According to vdW-DF3-opt1, ordered Ag8Si0.5Ge0.5 (space group C2/m, monoclinic) (remark: doubtful: it includes the strain energy of another functional's geometry) has an energy of mixing from Ag8Ge and Ag8Si in the I4/mmm structure of 0.239 meV/atom.